First-principles data

PBEsol predicts that WRu5 (space group P-62m) has a theoretical bandgap energy of 0.00 eV.